[ωB97M-V//r2SCAN+rVV10] otherwise H-covered 4H-SiC(000-1) with bilayer steps, reaction Si2H6(g) → SiH3* + SiH3* (dissociative adsorption) at two neighbouring atoms of a step's edge (bare Si and bare Si), 2.62 nm² cell (remark: not checked against measurements; a structure isn't fully relaxed; its electronic state is in doubt): reaction energy from separated reactants to product = -3.20 eV
[transition-state theory on r2SCAN+rVV10] bare molybdenum(110), bis(ethylcyclopentadienyl)ruthenium adsorbed on a full inhibitor layer of acetylacetone (enol) (bound by Hacac → C5H7O2* + ½ H2; 3.3 per nm²), 1.54 nm² slab cell, gas phase at 10 Pa (remark: not checked against measurements; with estimated vibrations): log10 θeq of the intact molecule at 250 °C, neglecting reactions = -8.7
[CCSD(T)//PBE0-D3(BJ)] gas-phase reaction PH2(OH) → PH2 + OH (remark: not checked against measurements): reaction enthalpy for bond cleavage at 298 K = 367.4 kJ mol⁻¹
[HSE06-D3(BJ)//r2SCAN+rVV10] β-ZrF4(-111) slab, reaction Zr* + 4 F* + SiCl4(g) → Zr vacancy + ZrF3Cl(g) + SiFCl3(g) at a top Zr atom (originally bonded to 6 F), 1.80 nm² supercell (remark: r2SCAN+rVV10 missed its lab check on which materials etch): overall ΔE per removed atom = 2.13 eV
[r2SCAN] niobium disilicide (space group P6222, hexagonal), suspended (0001)-oriented film, 0.22 nm in thickness,, 1 monolayer (remark: not checked against measurements; magnetic here, unlike the bulk, perhaps spuriously): excess energy with respect to bulk at 0 K = 1.983 eV atom⁻¹, energy relative to bulk, normalised to the nominal surface area (T = 0 K) = 2.38 J/m2
[ωB97X-D3(BJ)] gaseous Rh(CO)(PF3)⁺, singlet, cation of: carbonyl(trifluorophosphine)rhodium: Hirshfeld charge q(Rh) = 0.49 e, CO ligand charge (Hirshfeld) = 0.14 e, net charge on the trifluorophosphine ligand from Hirshfeld population analysis = 0.36 e
[RPBE] Al substituting on the Mo site at the (211) twin interface in C11b-type MoSi2, 1 solute atom per 0.85 nm² (remark: not checked against measurements): E_seg,min (from a substitutional site in bulk MoSi2, negative if bound) = -1.57 eV
[r2SCAN] beta-Ga2O3 (space group C2/m), S on O's site, in its lowest form at each charge (remark: not checked against measurements): P_min (q = 0), lowest principal value of the elastic dipole tensor Pij (P > 0 for expansion) = 10.1 eV, P2 (q = 0), elastic dipole tensor eigenvalue with P1 ≤ P2 ≤ P3 (positive for expansion) = 12.6 eV, highest principal component of the elastic dipole tensor, P_max (charge state 0, positive for expansion of the host) = 17.4 eV